First-principles data

## V_O carrying 2 extra H atoms near the GeO₂/Ge(001) heterointerface, in the amorphous GeO₂, 0.4 Å away from interface 1
HSE06 results
remark: one site in one model; a metastable level; this method missed its lab check
(+2/+1) charge transition level above the Ge VBM: 0.45 eV

## fivefold site on the (100) surface of ScF₃, ligand transfer F* + HBr → Br* + HF, which hands Br to a top Sc atom (originally bonded to 5 F), 1.62 nm^2 surface supercell
r²SCAN+rVV10 results
remark: this method missed its lab check on barriers; a higher saddle may lie on the way; a lower path may exist; the saddle covers only a later part of the step; the saddle covers only part of the step; the saddle may be that of another motion
reverse activation barrier relative to the adsorbed products: 0.13 eV

## gas-phase dissociative ionization e⁻ + PtCpMe3 → PtMe3 + Cp⁺ + 2 e⁻
B2GP-PLYP-D3(BJ)//ωB97X-D3(BJ) results
remark: not checked against measurements
thermodynamic threshold (T = 0 K): 11.66 eV

## amorphous In-Zn-O with In:Zn = 5:1, O atom (bonded to 4 In; 3.64 Å from the defect) at an O vacancy with one H 3.4 Å away (charge -1; as H on metal; the missing O was bonded to 3 In and 1 Zn; the metals nearest to the vacant site are In at 1.7 Å, In at 2.0 Å, In at 2.4 Å, In at 2.5 Å and Zn at 3.7 Å)
HSE06 on r²SCAN geometries results
remark: such values missed their lab check; a learned potential made the glass; the structure isn't a minimum in HSE06; it may ionize in a larger cell; metals trap two of the electrons, and in HSE06 such forms are almost never as stable as charge +1
¹⁷O NMR quadrupolar coupling parameter C_Q: -2.02 MHz